formula & case & method & remark & E$_{onset}$ (O K-edge, σ = 0.25 Mb) [eV] & E$_{centroid}$ (O K-edge XAS, 528–548 eV) [eV] & O K-edge XAS peak position (1st of 4 peaks) [eV] & energy of the 2nd of 4 peaks in the O K-edge XANES [eV] & energy position of peak 3 of 4 in the O K-edge absorption spectrum [eV] & O K-edge XAS peak position (4th of 4 peaks) [eV] \\
\hline
amorphous InGaZnO$_4$ with a low mass density of 5.24 g cm⁻³ & O atom (neighbours Zn at 1.91 Å (which has 4 O), Zn at 1.97 Å (4 O), In at 2.11 Å (6 O)), pristine, quenched model 3, 1 eV broadening, energies calibrated against the measured ZnO peak & r2SCAN with half a core hole & such values missed their lab check; a learned potential made the glass & 531.47 & 538.61 & 533.6 & 538.4 & 540.8 & 546.8 \\